DFT-r2SCAN gives La6ThUO8Te5 (space group #107) (remark: the magnetic order is undecided) a total magnetic moment per atom of 0.10 μB per atom. DFT-r2SCAN predicts that Ta6RhGa (space group Pm-3) has a total magnetic moment per atom of 0.00 μB per atom. DFT-PBEsol gives ErRh2Si3 (space group P6/mmm) (remark: 4f moments left out) a total magnetic moment per atom of 0.00 μB per atom. DFT-r2SCAN gives Be5Sb2Te4 (space group #141) a total magnetic moment per atom of 0.00 μB per atom. DFT-r2SCAN predicts that CsMg4B3N6 (space group #14) has a total magnetic moment per atom of 0.00 μB per atom. DFT-r2SCAN gives Zr3SiB5 (space group #164) a total magnetic moment per atom of 0.00 μB per atom. r²SCAN+rVV10 predicts that Mg29Ga2Te32 (space group #111) has a total magnetic moment per atom of 0.00 μB per atom. DFT-r2SCAN gives Y6Ge5Te (space group #63) a total magnetic moment per atom of 0.00 μB per atom. DFT-r2SCAN gives In3GaO6 (space group Pna21) a total magnetic moment per atom of 0.00 μB per atom. r²SCAN+rVV10 predicts that Cs18O4Te3 (space group #11) (remark: the magnetic order is undecided) has a total magnetic moment per atom of 0.08 μB per atom. DFT-r2SCAN gives Sr7O(AsO4)4 (space group #166) a total magnetic moment per atom of 0.00 μB per atom. r²SCAN0 gives IrSi23O47F (space group #38) a total magnetic moment per atom of 0.00 μB per atom.